Calculated properties

[PBEsol on r2SCAN geometries] TiSi in Pnma, vacancy-mediated migration of calcium, substituting for Si, with an Si vacancy partner, cell setting b < c < a (remark: the same calculation in r2SCAN missed its lab check): diffusion activation energy at constant vacancy concentration = 1.14 eV
[r2SCAN] non-crystalline In–Ga–Zn oxide with [In]:[Ga]:[Zn] = 3:2:1, O atom (neighbours Ga at 1.85 Å (which has 4 O), Ga at 2.00 Å (4 O), In at 2.21 Å (6 O), In at 2.32 Å (5 O); 3.21 Å from the defect) at interstitial H (charge -1; as H on metal; nearest metals In at 1.8 Å, In at 1.9 Å, Ga at 2.9 Å, Ga at 3.0 Å and Ga at 3.1 Å) (remark: such values missed their lab check; a learned potential made the glass; usually not the lowest form at this charge; includes a lasting rearrangement of the glass): ¹⁷O QCC (C_Q) = -2.50 MHz, electric-field-gradient (EFG) asymmetry η = 0.37
[HSE06] an In vacancy near the interface of HfO2 on In-terminated InAs(001), 1.0 Å into the InAs from interface 2, the lower cation-terminated (001) face of InAs against HfO2, at a site bonded to 2 As + 2 O (remark: one site in one model; the defect moves or rebonds away from this site; this method missed its lab check): effective correlation energy U_eff at charge state +2 = -0.53 eV, effective correlation energy U_eff at charge state +1 = 0.96 eV, effective correlation energy U_eff at charge state 0 = -0.29 eV
[r2SCAN] amorphous In-Ga mixed oxide with a molar In-to-Ga ratio of 2:1, In atom (bonded to 5 O; to 6 O without the defect; 2.54 Å from the defect) at interstitial H (charge +1; as a hydroxyl; nearest metals In at 2.5 Å, Ga at 2.6 Å, In at 2.6 Å, Ga at 2.8 Å and In at 2.8 Å) (remark: not checked against measurements; a learned potential made the glass; without the cell's charged background, about 0.2 eV higher per unit of positive charge; with the core hole its sign may differ): initial-state In 1s binding energy relative to the average for indium in the defect-free film = 0.64 eV, defect-induced initial-state shift in the In 1s binding energy of the same atom = 0.18 eV
[LC-ωPBE-D3(BJ)/SMD//B3LYP-D4] breaking of the In-O bond in [In(OH)3-OSi(OH)3]⁻ (a model cluster for indium silicate) by H3PO4 in aqueous solution, microsolvated by 3 extra waters, 1 mol/L etchant, metal binds the entering ligand first (remark: this method missed its lab check; the change with temperature is unreliable; a structure keeps a stray imaginary mode; the metal has fewer neighbors than in many solids, so may react far more easily than its film; the metal may hold too few waters; ωB97M-V's barriers on metals are below measured ones; forms with a further bridge, which can be much lower, were left out): base-10 logarithm of the per-bond Eyring rate in s⁻¹ at 80 °C and an etchant concentration of 1 mol L⁻¹ = 6.9, base-10 logarithm of the per-bond Eyring rate in s⁻¹ at 160 °C and an etchant concentration of 1 mol L⁻¹ = 7.9
[HSE06 at r2SCAN's lattice] cubic Y2O3 in Ia-3, Ge(Y)–Si(Y) pair, charge 0, C1 symmetry, local vibrational mode: the highest of 4, mainly a stretch of O-Si (remark: its lab check passed, but had no case like this): harmonic wavenumber = 860 cm-1
[r2SCAN] amorphous In-Ga mixed oxide with a molar In-to-Ga ratio of 1:1, O atom (bonded to 3 Ga; 3.87 Å from the defect) at interstitial H (charge -1; as H on metal; nearest metals In at 1.8 Å, In at 2.1 Å, Ga at 2.7 Å, In at 3.2 Å and Ga at 3.4 Å) (remark: such values missed their lab check; a learned potential made the glass; usually not the lowest form at this charge; includes a lasting rearrangement of the glass): ¹⁷O QCC (C_Q) = 3.60 MHz, electric-field-gradient (EFG) asymmetry η = 0.65
[r2SCAN+rVV10//rev-vdW-DF2] ZrCpCl3* + AlI2* → ZrCpCl2* + AlClI2* on Al-terminated D0_23-ZrAl3(110) (remark: this method puts whole depositions too far uphill): reaction energy for separately adsorbed reactants and products = -0.46 eV
[G0W0@ωB97X-D3(BJ)//ωB97X-D3(BJ)] gaseous HfCl3(dmp), name: trichloro(3-dimethylaminopropyl)hafnium (remark: not checked against measurements): BE of occupied level 13 (levels counted from the highest, degeneracies grouped) = 14.2 eV, BE of occupied level 14 (levels counted from the highest, degeneracies grouped) = 15.0 eV, BE of occupied level 15 (levels counted from the highest, degeneracies grouped) = 15.8 eV, BE of occupied level 16 (levels counted from the highest, degeneracies grouped) = 16.4 eV, BE of occupied level 17 (levels counted from the highest, degeneracies grouped) = 17.4 eV, BE of occupied level 18 (levels counted from the highest, degeneracies grouped) = 19.4 eV
[HSE06] alpha-Al2O3, Cl(O)–Zr(Al) pair, charge +1, spin 1/2, about C1 symmetry, nucleus: O with 3 Al at 1.85 to 2.04 Å and 1 Zr at 2.20 Å, 2.2 Å from the atom with the most spin: isotropic hyperfine parameter a for ¹⁷O = -2.62 MHz, uniaxial hyperfine constant b of the oxygen-17 nucleus (A∥ = a + 2b) = -3.34 MHz, electric quadrupole interaction constant eQV_zz/h of O-17 = 2.35 MHz, EFG asymmetry (V_xx − V_yy)/V_zz = 0.84, net spin within the atom's Voronoi cell = 0.036 electrons, net p-electron spin within the atom's projector augmented-wave sphere = 0.007 electrons
[r2SCAN ΔSCF on r2SCAN+rVV10 geometries] bare Ge(100) p(2×2) surface with tilted dimers, surface Ge atom (bonded to 3 Ge, and to N of the adsorbate; 0.5 Å below the adsorbate-free surface's top heavy atom) beside the adsorbed product of the step ZrCp(NMe2)3 → Zr(C5H5)(NMe2)2* + NMe2*, surface concentration Γ = 0.78 nm⁻² (remark: its lab check passed, but had no case like this; a 3p hole stands in for the 3d one; the product may have lower forms): Ge 3d5/2 binding energy (referenced to the vacuum level of the adsorbate-free surface, calibrated to one measured line) = 34.14 eV, binding energy offset of the germanium 3d5/2 photoemission peak from the substrate's own peak = 0.34 eV, Ge 3d5/2 BE shift from the substrate line (initial-state part only) = 0.19 eV, final-state component of the Ge 3d5/2 CLS (referenced to the substrate line) = 0.15 eV
[rev-vdW-DF2] reaction Hf(CH3)2Cp2(g) + SiCl4(g) + 9 H2(g) → HfSi(s) + 9/2 C2H4(g) + 3 CH4(g) + 4 HCl(g) (remark: this method missed its lab check, putting depositions too far uphill): ΔE_el for the reaction = 0.98 eV, ΔG at 200 °C with each gas at 1 bar = 0.69 eV, ΔG at 300 °C with each gas at 1 bar = 0.42 eV, ΔG at 400 °C with each gas at 1 bar = 0.19 eV